Calculated properties

B3LYP-D4/C-PCM run on the third intermediate in the aqueous cleavage of the Si-N bond of Si(NHSiH3)(NH2)2-NH2 (a cluster model of silicon nitride) by acid hydrolysis with H3O⁺, 3 further explicit waters, etchant at 1 mol/L, associative path; at this point: adduct finished: angle between the new bond and the bond to the leaving group = 176 degrees
B3LYP-D4/C-PCM run on the first intermediate in the aqueous cleavage of the Hf-O bond of Hf(OH)3-OTi(OH)3 (a cluster model of doped or mixed HfO2) by HCl, 3 further explicit waters, etchant at 1 mol/L, its parts already together, a path on which the metal first binds the new group; at this point: with the bond whole and a new group other than water on the metal finished: angle between the new bond and the bond to the leaving group = 85 degrees
B3LYP-D4/C-PCM run on second intermediate in the aqueous cleavage of the Si-N bond of Si(NHSiH3)3-NH2 (a cluster model of silicon nitride) by HO2⁻ (keeping its O-O bond), 3 further explicit waters, etchant at 1 mol/L, associative path; at this point: adduct finished: angle between the new bond and the bond to the leaving group = 89 degrees